With r2SCAN on HSE06 geometries, we obtain for a cobalt atom occupying a zirconium lattice site in monoclinic zirconium oxide (charge +1, spin 2, about C1 symmetry, nucleus: O with 1 Co at 2.08 Å and 3 Zr at 2.11 to 2.23 Å, 2.08 Å from the atom with the most spin) (remark: a lower, rearranged state exists; the ground state is unsure; in a test radical the isotropic part was over 25% off the all-electron value) an isotropic ¹⁷O hyperfine coupling a of -16.6 MHz and an axial ¹⁷O hyperfine coupling b (A∥ = a + 2b) of -4.47 MHz.
Calculations on Ag (elemental silver) [Fm-3m] (tensile axis ∥ [100], all other σ<sub>ij</sub> = 0) with RPBE (remark: the same calculation in r2SCAN missed its lab check; in r2SCAN an instability sets in before the peak) yield an ideal tensile strength (first peak of the true stress) of 10.2 GPa.
With ωB97M-V/SMD//B3LYP-D4, we obtain for the aqueous-phase reaction of OH⁻ with SiF<sub>3</sub>-SiH<sub>2</sub>F (Si cluster model) that breaks the Si-Si bond (plus 3 explicit H2O, etchant conc. 1 M, proceeding associatively) (remark: this method missed its lab check; no saddle was found, so a constrained structure stands in for it) a Gibbs energy of the first transition state relative to the separated reactants (Si-O forms, 25 °C) of 25.3 kJ/mol.
Calculations on the reaction CH3* + H* → CH4(g) (recombinative desorption) at a threefold atom at the trench's edge and the dimer atom that it bears (In-CH3 and As-H) on otherwise clean InAs(001)-β2(2×4) surface (2.96 nm² surface cell) with transition-state theory on HSE06-D3(BJ)//r2SCAN+rVV10 (remark: r2SCAN+rVV10 missed its lab check on barriers; a higher saddle may lie on the way) yield a log10 of the rate constant of crossing the barrier in s⁻¹ (400 °C) of 0.6, a log10 of the rate constant of crossing the barrier in s⁻¹ (550 °C) of 2.9 and a log10 of the rate constant of crossing the barrier in s⁻¹ (700 °C) of 4.5.
With DFT-PBEsol, we obtain for tetragonal (P42/nmc) Hf0.5Zr0.5O2 with Tm on 6.25% of the cation sites and compensating vacancies on 1.56% of the O sites (stress-free, one quasi-random Hf15Zr15Tm2O63 cell) (remark: not checked against measurements) a mean optical permittivity of 5.32.
Calculations on an oxygen atom occupying an arsenic lattice site in zinc blende aluminum arsenide (spin magnetic moments of 1 and 0 μB in charge states 0 and -1, respectively) with DFT-r2SCAN (remark: such energies were too low in their lab check) yield a vertical photoionization energy (electron release from charge -1) of 1.40 eV and a vertical emission energy if radiative (hole capture at charge -1) of 0.41 eV.
With DFT-HSE06, we obtain for a niobium atom occupying a hafnium lattice site neighboring a fluorine atom occupying an oxygen lattice site in baddeleyite-type hafnium dioxide (charge -1, spin 1/2, on the O site with 3 Hf at a mean 2.08 Å, about C1 symmetry, nucleus: Hf with 6 O at 2.04 to 2.20 Å and 1 F at 2.22 Å, 3.58 Å from the atom with the most spin) (remark: hardly checked against measurements for such a metal; this charge is never the stable one; the isotropic part lacks core polarization) a principal ¹⁷⁷Hf hyperfine value (smallest in size) of 5.90 MHz, a principal ¹⁷⁷Hf hyperfine value (middle in size) of 6.30 MHz and a principal ¹⁷⁷Hf hyperfine value (largest in size) of 6.83 MHz.
Calculations on an O atom (in H2O, which has no bond to the surface; bonded to 2 H; accepting an H bond from N, donating an H bond to O) of reacted H2O2 (split into O (on Ti) and H2O (with no bond to the surface)) on TiN(111), with a full layer of NH in the places of the next N (coverage 1.08 per nm²) with r2SCAN+rVV10 (remark: an idealized termination; other products may be lower) yield a shortest bond length O-H of 0.96 Å, a longest bond length O-H of 0.99 Å, a hydrogen-bond length from H to its acceptor (accepted from N) of 2.23 Å, a hydrogen-bond length from H to its acceptor (donated to O) of 1.72 Å and a height above the adsorbate-free surface's top heavy atom of 2.7 Å.
Calculations on a silver atom occupying a titanium lattice site in antiferrodistortive strontium titanium oxide (spin magnetic moments of 1 and 0 μB in charge states -2 and -3, respectively) with DD-r2SCAN (remark: depends on the cell's size; may include a distortion of the host itself) yield a transition level above valence band (-2/-3) of 2.44 eV and a transition level below conduction band (-2/-3) of 1.31 eV.
With DFT-r2SCAN, we obtain for a Zn atom (bonded to 5 O at 2.05 to 2.35 Å) in amorphous mixed oxide of indium, gallium and zinc in the atomic proportions 5:1:6 (defect-free, melt-quenched sample 7) (remark: such values missed their lab check; a learned potential made the glass) a quadrupole coupling C_Q of ⁶⁷Zn of -6.7 MHz and a field-gradient asymmetry η of 0.81.
With DD-PBE0 on HSE06 geometries, we obtain for a calcium atom occupying a gallium lattice site in wurtzite gallium(III) nitride [P6<sub>3</sub>mc] (charge 0, spin 1/2, about Cs symmetry, nucleus: Ga with 4 N at 1.94 to 1.96 Å, 3.4 Å from the atom with the most spin, mean of 2 alike) (remark: the isotropic part lacks core polarization) an isotropic ⁶⁹Ga hyperfine coupling a of -6.23 MHz and an axial ⁶⁹Ga hyperfine coupling b (A∥ = a + 2b) of 0.41 MHz.
Calculations on Al on Si's site next to Y on Hf's site in HfSiO4 [I41/amd] (charge -1, spin 1/2, about Cs symmetry, nucleus: Hf with 8 O at 2.09 to 2.26 Å, 2.26 Å from the atom with the most spin) with r2SCAN on HSE06 geometries yield a net spin on the atom (in its Voronoi cell) of -0.011 electrons.
Calculations on the aqueous cleavage of the Ge-Si bond of GeH2(SiH3)-SiH3 (a cluster model of SiGe) by HF2⁻ (2 further explicit waters, etchant at 1 mol/L, direct path with no adduct) with r2SCAN-D4/SMD//B3LYP-D4 (remark: this method missed its lab check; the change with temperature is unreliable; ωB97M-V's barriers for Ge and SiGe are far above those from measured etch rates) yield a log10 of the Eyring rate per bond in s⁻¹ (80 °C, 1 mol/L of etchant) of -11.1.
With HSE06 on r2SCAN geometries, we obtain for a Ga atom (bonded to 4 O; 2.85 Å from the defect) at interstitial H (charge +1; as a hydroxyl; nearest metals Ga at 2.4 Å, In at 2.6 Å, Ga at 2.8 Å, Ga at 2.9 Å and In at 3.0 Å) in amorphous In-Ga oxide (In:Ga = 2:1) (remark: such values missed their lab check; a learned potential made the glass) a quadrupole coupling C_Q of ⁷¹Ga of -18.0 MHz.
With DFT-r2SCAN, we obtain for WC (tungsten carbide) [P-6m2] (WC-type, uniaxial tension along [0001], other stress components relaxed) a distance between the W-C neighbours that the load stretches most (at 12.5% tensile strain) of 2.295 Å.
With DFT-r2SCAN, we obtain for an O atom (bonded to 3 Ga and 1 Zn; 3.96 Å from the defect) at interstitial H (charge -1; as a hydroxyl; nearest metals Zn at 2.3 Å, Ga at 2.3 Å, Ga at 2.4 Å, Ga at 2.7 Å and Ga at 3.0 Å) in a-Ga-Zn-O (cation ratio Ga:Zn = 5:1) (remark: not checked against measurements; a learned potential made the glass; metals trap two of the electrons; includes a lasting rearrangement of the glass; without the cell's charged background, about 0.2 eV higher per unit of positive charge; with the core hole its sign may differ) an initial-state O 1s binding-energy shift (relative to its element's mean in the defect-free film) of 0.53 eV and an initial-state O 1s binding-energy shift (relative to the same atom without the defect) of 0.69 eV.
With DFT-r2SCAN, we obtain for an N vacancy with added H near the interface of Si3N4 on the polar faces of GaN (3.9 Å into the GaN from interface 1, the Ga face, (0001), of GaN against Si3N4) (remark: one site in one model; the passivant doesn't stay bonded at the defect; not checked against measurements) a binding energy (positive if bound) relative to interstitial H 4.9 Å into the GaN (Fermi level at the VBM of GaN) of 0.14 eV and a binding energy (positive if bound) relative to interstitial H 4.9 Å into the GaN (Fermi level at mid-gap of GaN) of 0.14 eV.
With HISS, we obtain for interstitial H near the interface of Al2O3 on Ge(001) (6.8 Å into the Ge from interface 2, the lower (001) face of Ge against Al2O3, bonded to 2 Ge at charge +1, bonded to 1 Ge at charge -1, Fermi level at the VBM of Ge, against H2 molecules) (remark: one site in one model; not checked against measurements) a formation energy (charge +1) of 1.09 eV and a formation energy (charge -1) of 2.26 eV.
With DD-PBE0 on HSE06 geometries, we obtain for a nitrogen atom occupying an oxygen lattice site neighboring a nitrogen atom occupying an oxygen lattice site in θ-aluminium oxide [C2/m] (charge +1, spin 1/2, on the O site with 3 Al at a mean 1.79 Å and the O site with 3 Al at a mean 1.79 Å, about C2h symmetry, nucleus: N with 1 N at 1.39 Å and 3 Al at 1.99 to 2.04 Å, part of the defect and with the most spin, mean of 2 alike) (remark: this charge is never the stable one) an isotropic ¹⁴N hyperfine coupling a of 12.1 MHz, an axial ¹⁴N hyperfine coupling b (A∥ = a + 2b) of 21.8 MHz, a quadrupole coupling eQVzz/h of ¹⁴N of -4.72 MHz and a net spin on the atom (in its Voronoi cell) of 0.402 electrons.
Calculations on titanium at a Σ5 coincidence-site-lattice symmetric tilt boundary in fcc Al, (210) plane and [001] tilt axis (1.12 at/nm² of solute) with RPBE (remark: the same calculation in r2SCAN missed its lab check) yield a segregation energy from its most stable site in bulk Al (negative if bound) (most stable site) of -0.12 eV.
With optB88-vdW//rev-vdW-DF2, we obtain for Al(C<sub>2</sub>H<sub>5</sub>)<sub>3</sub>Cl* + Cu* → Al(C<sub>2</sub>H<sub>5</sub>)<sub>2</sub>Cl* + Cu(C<sub>2</sub>H<sub>5</sub>)* on θ-CuAl<sub>2</sub>(101) with mixed Al/Cu termination (remark: the same calculation in rev-vdW-DF2 missed its lab check; only an estimate, as no saddle converged) an activation barrier from the separately adsorbed reactants of 0.31 eV.
With harmonic transition-state theory on rev-vdW-DF2, we obtain for the reaction HfBr4* + Si* → HfBr3* + SiBr* on Si-terminated HfSi(210) (axes b < c < a) (remark: this method missed its lab check on barriers) a log10 of the forward rate constant in s⁻¹ (200 °C, per site at unit coverages) of -1.4, a log10 of the forward rate constant in s⁻¹ (300 °C, per site at unit coverages) of 1.0, a log10 of the forward rate constant in s⁻¹ (400 °C, per site at unit coverages) of 2.7 and a log10 of the backward rate constant in s⁻¹ (300 °C, per site at unit coverages) of 3.8.
With G0W0@ωB97X-D3(BJ)//ωB97X-D3(BJ), we obtain for gaseous Ir(O2CH)2 (name: bis(formato)iridium) (remark: not checked against measurements) a binding energy of occupied level 19 (counted from the highest, with levels of like energy grouped) of 21.3 eV, a binding energy of occupied level 20 (counted from the highest, with levels of like energy grouped) of 31.3 eV and a binding energy of occupied level 21 (counted from the highest, with levels of like energy grouped) of 34.6 eV.
Calculations on the reaction SiH3CH3* → SiH2CH3* + H* on Co/Si-terminated CoSi(100) precovered with 0.6 iPr-dad per nm² (1.56 nm² cell, iPr-dad: 1,4-diisopropyl-1,4-diazabutadiene) with harmonic transition-state theory on r2SCAN+rVV10//rev-vdW-DF2 (remark: the same calculation in rev-vdW-DF2 missed its lab check on clean surfaces' barriers; the slab's lower magnetic state isn't used) yield a log10 of the reaction probability per collision from the gas (300 °C, if the layer doesn't block it) of 0.0.
With HSE06 on r2SCAN geometries, we obtain for an O atom (bonded to 1 In and 2 Ga at 1.83 to 2.09 Å) in a-In-Ga-O (cation ratio In:Ga = 1:2) (defect-free, melt-quenched sample 4) (remark: such values missed their lab check; a learned potential made the glass) a quadrupole coupling C_Q of ¹⁷O of 5.00 MHz.
With harmonic transition-state theory on r2SCAN+rVV10//rev-vdW-DF2, we obtain for CH<sub>3</sub>CH<sub>2</sub>I* → CH<sub>2</sub>CH<sub>2</sub>I* + H* on Mo(110) already carrying 1.7 × 10¹⁴ C<sub>6</sub>H<sub>6</sub>/cm² (surface cell area 1.75 nm²) (remark: the same calculation in rev-vdW-DF2 missed its lab check on clean surfaces' barriers; any barrier to entering the layer is left out; the saddle is mainly another motion than the bond's breaking; may be too fast, as any rise to the separated fragments isn't counted; a reactant or product has no intact minimum; further bonds break past the saddle) a log10 of the reaction probability per collision from the gas (300 °C, if the layer doesn't block it) of 0.0.
Calculations on CHCCH adsorbed on Ir(100) with optB88-vdW//rev-vdW-DF2 (remark: the same calculation in rev-vdW-DF2 missed its lab check) yield a formation energy (against CH4(g) and H2(g)) of 2.74 eV.
Calculations on the ligand transfer F* + Ga(CH3)3 → CH3* + GaF(CH3)2, which hands CH3 to a top Al atom (originally bonded to 4 F and 2 O) on amorphous-state AlOF (1.39 nm² surface cell) with RPBE//r2SCAN+rVV10 (remark: not checked against measurements; one site of one small amorphous model; the starting site has a lower form) yield an adsorption energy before reaction (negative if bound) of 0.34 eV and a reaction energy (from the separated reactants to the adsorbed products, before desorption) of 1.00 eV.
With r2SCAN on HSE06 geometries, we obtain for a scandium atom occupying an aluminum lattice site neighboring a germanium atom occupying an aluminum lattice site in wurtzite aluminum nitride [P6<sub>3</sub>mc] (charge 0, spin 1/2, about C1 symmetry, nucleus: N with 3 Al at 1.88 to 1.92 Å and 1 Ge at 1.93 Å, 1.93 Å from the atom with the most spin) (remark: this charge is never the stable one; in a test radical the isotropic part was over 25% off the all-electron value) an isotropic ¹⁴N hyperfine coupling a of 56.5 MHz and an axial ¹⁴N hyperfine coupling b (A∥ = a + 2b) of 4.88 MHz.
Calculations on a single W adatom on Si-substituted Cu(111) (Si in 1/4 of the top layer) with r2SCAN+rVV10 (remark: functionals disagree on its spin; the added element's arrangement is assumed) yield a distance to the nearest Si atom (at its lowest site) of 2.28 Å, a height above the clean surface's outermost atom (at its lowest site) of 1.56 Å, a Bader charge (at its lowest site) of -0.18 e and a magnitude of its Hirshfeld spin moment (at its lowest site) of 1.93 μB.
Calculations on an O atom (bonded to 1 Ga and 3 Zn; 3.53 Å from the defect) at an O vacancy (charge 0; the missing O was bonded to 1 Ga and 2 Zn; nearest metals Ga at 1.5 Å, Zn at 1.5 Å, Zn at 2.1 Å, Ga at 3.2 Å and Zn at 3.4 Å) in amorphous Ga-Zn oxide (Ga:Zn = 1:2) with DFT-r2SCAN (remark: such values missed their lab check; a learned potential made the glass) yield a quadrupole coupling C_Q of ¹⁷O of 3.43 MHz and a field-gradient asymmetry η of 0.64.
Calculations on a manganese atom occupying a niobium lattice site in ferroelectric LN with DD-RSH-CAM (remark: this method missed its lab check on levels) yield a zero phonon line (electron capture at charge -1) of 3.57 eV, a relaxation energy (electron capture at charge -1) of 1.71 eV, a mean phonon energy (electron capture at charge -1) of 87 meV, a lower bound on the Huang Rhys factor (electron capture at charge -1) of 19.7, a classical barrier to nonradiative capture (electron capture at charge -1) of 0.51 eV and an emission peak if radiative (electron capture at charge -1) of 1.86 eV.